* SnSi4Ge5 in I-4m2: PBEsol atomic volume 23 Å3/atom